DFT results

Calculations on a surface Zr atom (bonded to 6 O and H; 1.6 Å below the adsorbate-free surface's top heavy atom) beside intact adsorbed SiHMe3 on surface-hydroxylated m-ZrO₂(1̄11) (4.5 OH_br/nm²) (coverage 0.75 × 10¹⁴ cm⁻²) with r²SCAN on r²SCAN+rVV10 geometries yield a Bader charge on Zr in the ground state of 2.61 e and a q_Bader(Zr) with the core hole (hole charge included) of 2.67 e.
With r2SCAN, we obtain for vacancy-mediated migration of Zr in hexagonal AlCTi₂ (space group P6₃/mmc, No. 194) (on the Al sublattice, in a pair with one Al vacancy) a q_Bader(Zr) at the transition state of 0.02 e, a magnetic moment of Zr at the transition state of 0 Bohr magnetons, a relaxation volume at the saddle point of 4.9 Å³, a d_min(Zr-Ti) at the TS of 2.65 angstrom and a d_min(Zr-Al) at the TS of 2.91 angstrom.